Compound  Symmetry  Method  Result
ZrCr₂O₈  P3̄m1  hybrid DFT (HSE06)  calculated electronic band gap of a single layer 3.47 eV
silicon(IV) selenide  P2₁/c  hybrid DFT (HSE06)  calculated electronic band gap of a single layer 3.59 eV
SrLiTeI  R3̄m  hybrid DFT (HSE06)  calculated electronic band gap of a single layer 3.63 eV
yttrium(III) chloride  P3̄1c  hybrid DFT (HSE06)  calculated electronic band gap of a single layer 6.46 eV
AcHBrCl  R3m  hybrid DFT (HSE06)  calculated electronic band gap of a single layer 5.76 eV
Sn₂SeS₃  Pmn2₁  r2SCAN+rVV10  calculated electronic band gap of a single layer 1.44 eV; calculated minimum direct band gap of the monolayer 1.52 eV; calculated E_g (monolayer, with SOC) 1.43 eV
PaOBr  C2/m  hybrid DFT (HSE06)  calculated electronic band gap of a single layer 1.13 eV
zirconium oxydifluoride  Pca2₁  r2SCAN+rVV10  calculated electronic band gap of a single layer 4.79 eV; calculated minimum direct band gap of the monolayer 4.83 eV
CoSeO₃·H₂O  P2₁/c  hybrid DFT (HSE06)  calculated electronic band gap of a single layer 4.74 eV
plutonium(III) bromide  C2/m  hybrid DFT (HSE06)  calculated electronic band gap of a single layer 2.90 eV
C₁₀H₈CdN₆S₂  Cmce  hybrid DFT (HSE06)  calculated electronic band gap of a single layer 3.08 eV
TiPtSe₄  P2/m  r2SCAN+rVV10  calculated electronic band gap of a single layer 0.18 eV; calculated minimum direct band gap of the monolayer 0.30 eV; calculated E_g (monolayer, with SOC) 0.11 eV